First-principles data

Within r²SCAN+rVV10, the reaction O-H* + W(NtBu)2(NMe2)2 → O-W(NtBu)(NHtBu)(NMe2)2* (addition across a double bond) on α-cristobalite SiO2(101) with 4.9 single silanols per nm² (1.63 nm² cell) (remark: not checked against measurements) is found to have a transition-state energy above the adsorbed reactants of 0.31 eV, an E<sub>TS</sub> relative to the separated reactants of -0.86 eV, a reverse activation barrier E<sub>a</sub>,r of 0.71 eV and an overall E<sub>a</sub> (max. rise from any state to a later state) of 0.31 eV. Within r²SCAN+rVV10, the reaction SiH3* → SiH2* + H* (decomposition of an adsorbed fragment; the group's H moves to a surface Si atom that is three or more bonds from its site, and its Si atom bonds to a surface Si atom that is two bonds from its site) at the two atoms of one dimer (Si-SiH3 and Si-H) on otherwise clean Si (001)-2×1 surface with −3.0% in-plane lattice strain (surface supercell of 2.22 nm²) (remark: this method missed its lab check on barriers; a state with two lone dangling bonds may have a lower, spin-polarized form) is found to have an energy barrier of 1.02 eV and a reverse activation barrier E<sub>a</sub>(rev) of 1.64 eV. Within HSE06-D3(BJ)//r²SCAN+rVV10, the etch step (*N)SiF3 + HF(g) + NH3(g) → *NH + NH3(g) + SiF4(g) (HF breaking the last Si-N back bond, with NH3 as the proton's relay; once the site has reacted with 2 HF) on amorphous Si<sub>3</sub>N<sub>4</sub> slab bearing 4.3 NH<sub>2</sub> and 4.3 NH per square nanometer of surface (reaction site: Si, initial bonds to F: 1.57, 1.58 and 1.59 Å, to N: 1.68 Å, bond broken: 1.68 Å, cell area: 1.16 nm²) (remark: r2SCAN+rVV10 missed its lab check on barriers; a higher saddle may lie on the way; a lower path may exist; its edge-sharing tetrahedra may be unusually reactive; one patch of a glass that a learned potential made; one site of one small amorphous model; the reference surface relaxed to a lower form; the surface is metastable, as it has a lower form) is found to have an intrinsic activation barrier (referenced to the adsorbed reactants) of 2.51 eV, a barrier height relative to the separated reactants of 1.04 eV and a reverse activation energy relative to the adsorbed products of 3.04 eV. Within HSE06-D3(BJ)//r²SCAN+rVV10, the reaction O-Zr(NEtMe)3* + H2O → O-Zr(NEtMe)2(OH)* + HNEtMe (co-reactant's ligand exchange; following O-H* + Zr(NEtMe)4 → O-Zr(NEtMe)3* + HNEtMe; the grafted Zr is bonded to one O and two OH of the surface) on hydroxylated α-phase Al<sub>2</sub>O<sub>3</sub>(0001) at 15.3 bridging OH per nm² (simulation cell of area 1.37 nm²) (remark: r2SCAN+rVV10 missed its lab check on barriers; a lower path may exist; the saddle covers only part of the step) is found to have a transition-state energy above the adsorbed reactants of 0.55 eV, an E<sub>TS</sub> relative to the separated reactants of -0.06 eV and a reverse activation energy relative to the adsorbed products of 0.55 eV.